Simulation summary

CdInGaTe4 [I-4] by DFT (r2SCAN) => theoretical density 5.58 g cm⁻³, E_coh per atom 2.69 eV per atom